Simulation summary

LDA (VWN) predicts that cubic Ru3Rh [Pm-3m, no. 221] (remark: doubtful: it includes the strain energy of another functional's geometry) has an energy of mixing from Ru and Rh in the Fm-3m structure of -12.55 meV/atom.